Simulation summary

compound	symmetry	case	functional	remark	result
La₆As₂P₃Te	C2/m	-	MACE-MPA-0 (machine-learned potential)	-	volume 29.4 Å³ per atom
Nb2SSeTe2	P3m1	P3m1 order with 8% unlike pairs	rev-vdW-DF2	-	volume 23.7 Å³ per atom
Cs2K2HfS4	C222	-	PET-MAD-S 1.6 (machine-learned potential)	without LO-TO splitting	highest zone-center phonon 373 cm⁻¹
Y₄CuZnGa₂	R3̄m	-	PET-OMat-S (machine-learned potential)	-	shear modulus (Hill average) 34.41 GPa; Young's modulus (Hill average) 87.50 GPa; elastic constant C11 116.2 GPa; elastic constant C12 41.51 GPa; elastic constant C13 33.42 GPa; elastic constant C33 125.0 GPa
TaMo2C2	R-3m	-	AM05	doubtful: it includes the strain energy of another functional's geometry	formation energy -0.31 eV per atom
C8H8N2S2	C2/c	at 3 GPa	rVV10	doubtful	electron effective mass 1.32 electron masses
SrPd₂SnP	I4mm	+2.4% biaxial strain in the (001) plane	WC	-	density of states within about 0.2 eV of the Fermi level 0.424 states/eV per atom
AuIn₂BiSe₂	I4̄m2	-	HSE06	-	volume 31.0 Å³ per atom